First-principles data

Within rVV10, AsF₄ (P1) (pressurized to 1.5 GPa) is found to have a d_max from As to its first coordination shell of 2.035 Å and a volume change of -8.607 %.
Within HSE06, Al₂Ga₃AsSb₄ (Imm2) (-0.75% [010] uniaxial strain) is found to have a d_max from As to its first coordination shell of 2.531 Å and a mean lateral strain ε_lat of 0.172 %.
Al₃PAsSb (C222₁) was studied in r2SCAN, where its d_max from As to its first coordination shell equals 2.488 Å.
InGa3Sb3As (Pmm2) (+1.5% uniaxial strain along [100]) was studied in r2SCAN, where its d_max from As to its first coordination shell equals 2.567 Å and its mean lateral strain ε_lat equals -0.369 %.
Within HSE06, Al₂Sr₃As₃P (C2) (-2.4% [100] uniaxial strain) is found to have a d_max from As to its first coordination shell of 2.524 Å and a mean lateral strain ε_lat of 0.701 %.
Al₂Sr₃As₄ (C2/c) (+1.5% (100) biaxial strain) was studied in r2SCAN, where its d_max from As to its first coordination shell equals 2.544 Å and its lattice strain perpendicular to the (100) planes equals -0.983 %.
AsCl₂Br (P1) (pressurized to 2 GPa) was studied in HSE06+D3, where its d_max from As to its first coordination shell equals 2.345 Å and its volume change equals -22.40 %.
anduoite (RuAs₂) (+3% [001] uniaxial strain) was studied in r2SCAN, where its d_max from As to its first coordination shell equals 2.487 Å and its mean lateral strain ε_lat equals -0.510 %.
AuCs₂As (Cmcm) was studied in r2SCAN, where its d_max from As to its first coordination shell equals 2.502 Å.
Sn3As2SeS5 (P1) (-0.5% biaxial strain in the (010) plane) was studied in PBEsol, where its d_max from As to its first coordination shell equals 2.453 Å and its lattice strain perpendicular to the (010) planes equals 0.668 %.